[harmonic transition-state theory on r2SCAN+rVV10//rev-vdW-DF2] splitting of adsorbed BHN(C(CH3)(NCH3))(CH3) into surface-bound BH and N,N'-dimethylacetamidinate fragments on the (111) face of copper, Me-amd: N,N'-dimethylacetamidinate (remark: the same calculation in rev-vdW-DF2 missed its lab check on barriers): log10 of the forward rate coefficient in s⁻¹ at 200 °C = 1.8, log10 of the forward rate coefficient in s⁻¹ at 300 °C = 3.8, log10 of the forward rate coefficient in s⁻¹ at 400 °C = 5.2, log10(k_rev/s⁻¹) at 300 °C, per site at unit coverages = 9.8
[ωB97M-V//r2SCAN+rVV10] α-AlF3(01-12) with one added AlF3 unit, reaction Al* + F* + Al(CH3)3(g) → Al(CH3)* + AlF(CH3)2(g) at the added Al atom (originally bonded to 5 F), 1.92 nm² cell (remark: not checked against measurements): energy change on ligand uptake = -0.34 eV
[r2SCAN + Landauer transport] C40 TaSi2(0001) / 7 atomic planes of Ta-terminated rock-salt TaN(111) / C40 TaSi2(0001) junction, stack listed bottom to top, 3:7:3 surface unit cells, maximum strain 0.4%, twist between close-packed rows of successive crystals 17° then 17° (remark: this method missed its lab check on sharp joins of pure metals; an idealized interface): area-normalized resistance = 4.82 fΩ m², mean electron reflectance = 62.1 %, G/A (Landauer) = 0.1289 ×10¹⁵ S/m²
[rev-vdW-DF2//r2SCAN+rVV10] TiN(111), with a full layer of O in the places of the next N, and H on one O in three, MoOCl4 adsorbed, 0.93 nm² cell (remark: not checked against measurements; includes a rearrangement of the surface): molecular E_ads, negative for exothermic adsorption = -1.49 eV
[LAK on r2SCAN geometries] InGaZnO4 (amorphous), O atom (bonded to 2 In, 1 Ga and 1 Zn; 3.36 Å from the defect) at interstitial H (charge -1; as a hydroxyl; nearest metals Zn at 2.3 Å, Ga at 2.5 Å, Zn at 2.8 Å, Ga at 2.9 Å and Ga at 3.2 Å) (remark: such values missed their lab check; a learned potential made the glass; it may ionize in a larger cell; metals trap two of the electrons, and in HSE06 such forms are almost never as stable as charge +1; includes a lasting rearrangement of the glass): C_Q (e²qQ/h) of ¹⁷O = 0.91 MHz
[transition-state theory on r2SCAN+rVV10 (no better than guessing on published processes)] bare Ru(0001) versus amorphous Ta2O5 with 4.7 OH per nm², initial uptake of RuO4 with no inhibitor, precursor at 10 Pa (remark: this method missed its lab check on sticking probabilities; first steps on ideal surfaces, not a film's selectivity; one patch of a glass that a learned potential made; the limits are for a further step that takes 1 s or no time; the slab has a lower form; this approach missed its lab check on selectivity; uptake on Ru(0001) may be too high; uptake on Ta2O5 may be too low): lower limit of log_10[R_uptake(Ru(0001))/R_uptake(Ta2O5)] at 150 °C = 13.4, lower limit of log_10[R_uptake(Ru(0001))/R_uptake(Ta2O5)] at 250 °C = 11.7, lower limit of log_10[R_uptake(Ru(0001))/R_uptake(Ta2O5)] at 350 °C = 10.6, upper limit of log10 of the uptake rate on Ru(0001) over that on Ta2O5 at 150 °C = 22.5, upper limit of log10 of the uptake rate on Ru(0001) over that on Ta2O5 at 250 °C = 21.5, upper limit of log10 of the uptake rate on Ru(0001) over that on Ta2O5 at 350 °C = 20.9
[r²SCAN] quartz (silica) (P3221, No. 154), vacant Si site (Va_Si), spin magnetic moments of 1 and 0 μB in charge states -3 and -4, respectively, metastable in charge state -3 (remark: an unsure charge correction; less sure for a partly filled level): offset ΔQ of the potential energy curve minima for charge states -3 and -4 = 1.41 amu^½ Å, maximum atomic displacement between charge states -3 and -4 = 0.11 angstrom
[detailed balance with unit sticking on r2SCAN+rVV10//rev-vdW-DF2] CH4 adsorbed on the (100) facet of RuAl with Al as the terminating layer (remark: the same calculation in rev-vdW-DF2 missed its lab check on binding energies): log₁₀ of the desorption rate coefficient in s⁻¹ at 200 °C = 11.3, log₁₀ of the desorption rate coefficient in s⁻¹ at 300 °C = 11.3, log₁₀ of the desorption rate coefficient in s⁻¹ at 400 °C = 11.3
[PBEsol on r2SCAN+rVV10 geometries] a free-standing (211) film of 5 cation layers cut from antipolar orthorhombic (Pbca) ZrO2, indexed on a 10.1 × 5.3 × 5.1 Å cell, with 4 H2O taken up on each face per 91 Å² cell (remark: not checked against measurements): ΔE vs. bulk m-phase (P21/c) and free H2O at 0 K = 116.6 meV per cation, bulk energy difference ΔE, parent phase minus monoclinic (P21/c) phase = 41.0 meV per cation
[HSE06] Si(001) under nitrided SiO2, Si dangling bond (backed by three Si, a model of the Pb1 centre) with added H near the interface, 0.6 Å on the silicon side of interface no. 2 (remark: one site in one model; a lower structure may be missing; this method missed its lab check): passivation reaction energy ΔEr (products minus reactants, H2 molecules as the atom reservoir, EF at mid-gap of Si) = -1.24 eV
[r2SCAN-D4//PBE0-D3(BJ)] gas-phase reaction Si(OMe)3(O2CH) → SiH(OMe)3 + CO2 (remark: not checked against measurements): ΔH_298K for the reaction = 80.9 kJ/mol
[optB88-vdW//rev-vdW-DF2] cyclo[CH2CH2CH2CH2CH2CH2] on the (111) face of C54 TiSi2, Si-terminated (remark: the same calculation in rev-vdW-DF2 missed its lab check): adsorption energy, with more negative values meaning stronger binding = -0.54 eV, E_f (vs. CH4(g), H2(g)) = 3.29 eV
[rev-vdW-DF2] a 4-atom W cluster on hydroxylated α-Al2O3(0001), with 15.3 bridging OH per nm², lowest form found, unreacted with the surface (remark: the same calculation in r2SCAN+rVV10 missed its lab check; may include a change of the surface itself; rests on an intact structure that is metastable against reacting with the surface): average adatom–adatom binding energy per atom of the cluster, isolated-adatom reference (positive = attractive) = 3.50 eV, adatom detachment energy (one atom, final state an isolated adatom) = 4.88 eV, formation energy per atom relative to the bulk metal = 3.97 eV, Eb/n relative to isolated gas-phase atoms (positive = bound) = 4.77 eV, binding energy relative to separate adsorbed clusters of 2 and 2 atoms (positive if bound) = 5.60 eV
[r2SCAN+rVV10//rev-vdW-DF2] the reaction CHOH* → COH* + H* on Mo(110) (remark: the same calculation in rev-vdW-DF2 missed its lab check): forward barrier Ea,fwd, referenced to the adsorbed reactant = 0.15 eV
[r2SCAN-D4/SMD//B3LYP-D4] aqueous cleavage of the Si-N bond of SiH2(NH2)-NHSiH3 (a cluster model of hydrogen-rich nitride or polysilazane) by F⁻, associative pathway, 3 additional explicit waters, etchant concentration 1 mol/L (remark: this method missed its lab check): Int3 adduct free energy vs. free reactants (25 °C) = 21.2 kJ/mol, relative Gibbs energy of TS4 (hydrogen transfer, 25 °C, separated reactants taken as zero) = 33.9 kJ/mol, ΔG(INT4) vs. separated reactants (adduct, 25 °C) = 33.9 kJ/mol, G(TS5, Si–N cleavage) − G(separated reactants) at 25 °C = 36.0 kJ/mol, ΔG of the product complex vs. separated reactants (25 °C) = -12.3 kJ/mol
[a collision-limit estimate on r2SCAN-D4//PBE0-D3(BJ)] gas-phase reaction SiMe4 → SiMe3 + Me (remark: not checked against measurements): log₁₀ of the upper-bound high-pressure-limit rate coefficient in s⁻¹ at 200 °C = -20.2, log₁₀ of the upper-bound high-pressure-limit rate coefficient in s⁻¹ at 300 °C = -13.3, log₁₀ of the upper-bound high-pressure-limit rate coefficient in s⁻¹ at 400 °C = -8.5